Ti2AlC in P63/mmc, interstitial Fe
functional: PBEsol on r2SCAN geometries
remark: not checked against measurements
E_sol(Fe) vs. bulk Fe: 1.28 eV

Ru2Al3 in I4/mmm, Fe on Ru's site, rich limits set by the pure elements or spontaneous vacancies, ignoring other compounds
functional: RPBE on r2SCAN geometries
remark: not checked against measurements
Fe impurity formation energy in the Ru-rich limit, referenced to bulk Fe: 1.22 eV
Fe impurity formation energy in the Al-rich limit, referenced to bulk Fe: -0.47 eV

an extra W atom in amorphous HfO2, charge +5, Fermi level at mid-gap, mean over cells' lowest sites
functional: HSE06 on r2SCAN geometries
remark: not checked against measurements; a learned potential made the glass
solution energy relative to a free W atom: -7.12 eV

excess Na atom in non-crystalline Ru70Ta30, relaxation started from the biggest holes in the network, averaged over sites
functional: r2SCAN
remark: not checked against measurements; a learned potential made the glass
solution energy with bulk sodium as the reference state: 2.68 eV

Ni3Si in Pm-3m, substitutional vanadium impurity at the nickel site
functional: r2SCAN
remark: not checked against measurements
solution energy of V relative to bulk V and bulk Ni: 0.46 eV

amorphous Al3O3N, one N2 molecule, at one cell's lowest site, centred 2.53 Å from the nearest atom of the undisturbed glass, closest contact N to O 2.59 Å
functional: r2SCAN on r2SCAN+rVV10 geometries
remark: not checked against measurements; a learned potential made the glass; bonds of the glass change; for the intact gas, which may also react with the glass
dissolution energy (referenced to the free gas, negative if favorable): 1.40 eV

TiN in Fm-3m, substitutional beryllium impurity at the titanium site (Be(Ti))
functional: PBEsol on r2SCAN geometries
remark: not checked against measurements
solution energy of Be relative to bulk Be and bulk Ti: 2.78 eV

Al2Pt in Fm-3m, Ar bound to the Al vacancy, Ar with 4 Pt and 6 Al neighbors, including vacancy formation, chemical potentials from gaseous Ar and pure Al
functional: PBEsol on rescaled r2SCAN geometries
remark: not checked against measurements
E_sol (no ZPE): 5.68 eV
ZPE-corrected solution energy (ZPE from r2SCAN): 5.72 eV

TiSi2 in Cmcm, Y on Si's site, the lowest of the inequivalent sites, rich limits set by the pure elements or spontaneous vacancies, ignoring other compounds
functional: r2SCAN
remark: not checked against measurements
Y impurity formation energy in the Ti-rich limit, referenced to bulk Y: 1.51 eV
Y impurity formation energy in the Si-rich limit, referenced to bulk Y: 2.22 eV

Ta in P4_2/mnm, boron at an interstitial site (B(i)), minimum-energy position, 7 Ta around B, α-B (rhombohedral) as the B source
functional: RPBE on rescaled r2SCAN geometries
remark: the same calculation in r2SCAN missed its lab check on heats of solution
E_sol (no ZPE): -0.37 eV

Mo3Si in Pm-3n, carbon at an interstitial site (C(i)), most favorable position, C surrounded by 1 Si and 1 Mo atoms, supplied by CH4 decomposition with H2 evolution
functional: r2SCAN
remark: not checked against measurements
E_sol (no ZPE): 4.95 eV
ZPE-corrected solution energy: 4.38 eV

RhAl in Pm-3m, Ag on Al's site, rich limits set by the pure elements or spontaneous vacancies, ignoring other compounds
functional: r2SCAN
remark: not checked against measurements
Ag impurity formation energy in the Rh-rich limit, referenced to bulk Ag: 0.31 eV
Ag impurity formation energy in the Al-rich limit, referenced to bulk Ag: 2.09 eV

TaN in P-62m, Be on N's site, rich limits set by the pure elements or spontaneous vacancies, ignoring other compounds
functional: RPBE on r2SCAN geometries
remark: not checked against measurements; may not be converged with the cell's size
Be impurity formation energy in the Ta-rich limit, referenced to bulk Be: 2.40 eV
Be impurity formation energy in the N-rich limit, referenced to bulk Be: 4.37 eV

HfC in Fm-3m, substitutional palladium impurity at the carbon site (Pd(C)), chemical potentials bounded by the elemental phases or spontaneous vacancy formation, competing compounds not considered
functional: r2SCAN
remark: not checked against measurements
Pd impurity formation energy in the Hf-rich limit, referenced to bulk Pd: 2.65 eV
Pd impurity formation energy in the C-rich limit, referenced to bulk Pd: 4.09 eV

AlV2C in P6_3/mmc, substitutional zinc impurity at the vanadium site (Zn(V))
functional: PBEsol on r2SCAN geometries
remark: not checked against measurements
solution energy of Zn relative to bulk Zn and bulk V: 2.78 eV

a-TiSi2O6, one Ar atom, site of lowest insertion energy in one supercell, nearest atom of the unperturbed glass 3.07 Å from its center, tightest contact Ar–O 3.14 Å
functional: r2SCAN+rVV10
remark: not checked against measurements; a learned potential made the glass
dissolution energy (referenced to the free gas, negative if favorable): -0.27 eV
zero-point energy (ZPE) contribution to the energy of solution: 0.01 eV

excess Ir atom in non-crystalline Zn2SiO4, q = +1, EF = Eg/2 above the VBM, average of the lowest-energy sites of all cells
functional: HSE06 on r2SCAN geometries
remark: not checked against measurements; a learned potential made the glass
solution energy relative to a free Ir atom: -4.68 eV

TiTaN2 in I41/amd, Si on Ta's site, an ordered alloy
functional: optB86b-vdW on r2SCAN geometries
remark: not checked against measurements
solution energy of Si relative to bulk Si and bulk Ta: 2.15 eV

W in Pm-3n, iodine at an interstitial site (I(i)), most stable configuration, 9 W neighboring I, off-lattice host W, I chemical potential from HI (reactant) and H2 (product)
functional: r2SCAN+rVV10 on rescaled r2SCAN geometries
remark: not checked against measurements; the small cell strains the interstitial, raising its energy
E_sol (no ZPE): 12.01 eV
ZPE-corrected solution energy (ZPE from r2SCAN): 12.04 eV

excess B atom in non-crystalline Ni55W45, relaxation started from the biggest holes in the network, averaged over sites
functional: PBEsol on r2SCAN geometries
remark: not checked against measurements; a learned potential made the glass
solution energy with bulk boron as the reference state: -1.28 eV
E_sol(TS) of the lowest-barrier hop, ref. bulk B: 0.08 eV

WN in Pm-3m, Ge on W's site
functional: optB86b-vdW on r2SCAN geometries
remark: not checked against measurements
solution energy of Ge relative to bulk Ge and bulk W: 3.87 eV

ZrSi2 in Cmcm, boron at an interstitial site (B(i)), B replaces Si and the displaced Si goes off-lattice (lowest-energy site), 3 Si neighbours, vs. α-rhombohedral B
functional: RPBE on rescaled r2SCAN geometries
remark: not checked against measurements
E_sol (no ZPE): 2.36 eV

TiRu in Pm-3m, substitutional lanthanum impurity at the titanium site (La(Ti))
functional: RPBE on r2SCAN geometries
remark: not checked against measurements
solution energy of La relative to bulk La and bulk Ti: 3.47 eV

IrSi in Pnma, substitutional tungsten impurity at the silicon site (W(Si)), chemical potentials bounded by the elemental phases or spontaneous vacancy formation, competing compounds not considered
functional: PBEsol on r2SCAN geometries
remark: not checked against measurements
W impurity formation energy in the Ir-rich limit, referenced to bulk W: 1.28 eV
W impurity formation energy in the Si-rich limit, referenced to bulk W: 2.74 eV